rVV10 gives WCr3O12 [#25] (keeping the WRe3O12 lattice) a D(E) averaged from about 0.4 eV below to about 0.4 eV above E_F of 0.245 states/eV per atom, a spin polarisation near the Fermi level of -19.39 % and a largest local spin magnetic moment μ_spin of 0.112 μB.
DFT (PBEsol) predicts that CoFe2Pt [#123] (remark: not the ground state) has a D(E) averaged from about 0.4 eV below to about 0.4 eV above E_F of 1.151 states/eV per atom and a largest local spin magnetic moment μ_spin of 2.559 μB.
PBE+D3(BJ) gives TaWMo2Se8 [#8] (uniaxially strained by +2.25% along [010]) (remark: doubtful) a D(E) averaged from about 0.4 eV below to about 0.4 eV above E_F of 0.270 states/eV per atom.
DFT (PBEsol) predicts that Ti4TaW3C4 [Cm] (+1% biaxial strain in the (001) plane) has a D(E) averaged from about 0.4 eV below to about 0.4 eV above E_F of 0.663 states/eV per atom, an E_strained − E_unstrained of 2.506 meV per atom and an average in-plane stress (tensile positive) of 3.162 GPa.
DFT (PBEsol) gives Lu4CoSn8 [#25] (-0.5% biaxial strain parallel to (001)) a D(E) averaged from about 0.4 eV below to about 0.4 eV above E_F of 0.490 states/eV per atom, an E_strained − E_unstrained of 0.524 meV per atom and an average in-plane stress (tensile positive) of -0.665 GPa.
DFT (PBEsol) predicts that Si2C [#156] (under 4 GPa) has a D(E) averaged from about 0.4 eV below to about 0.4 eV above E_F of 0.151 states/eV per atom.
DFT (r2SCAN) predicts that Al3B5P8 [#156] has a D(E) averaged from about 0.4 eV below to about 0.4 eV above E_F of 0.188 states/eV per atom.
DFT (PBE) gives Mo3Ni2Si10 [#139] a D(E) averaged from about 0.4 eV below to about 0.4 eV above E_F of 0.394 states/eV per atom.
SCAN gives SrLaNiO4 [#63] a D(E) averaged from about 0.4 eV below to about 0.4 eV above E_F of 0.165 states/eV per atom.
rev-vdW-DF2 predicts that NbSTe [#187] (P-6m2 chemical order, 5% hetero-pairs) (remark: doubtful) has a D(E) averaged from about 0.4 eV below to about 0.4 eV above E_F of 0.765 states/eV per atom.
DFT (PBE) predicts that Nb3AsP2 [#8] (+4.5% biaxial strain parallel to (001)) has a D(E) averaged from about 0.4 eV below to about 0.4 eV above E_F of 0.311 states/eV per atom.
DFT (r2SCAN) predicts that SrZrRu6Si4 [#191] (under 8 GPa) has a D(E) averaged from about 0.4 eV below to about 0.4 eV above E_F of 0.757 states/eV per atom.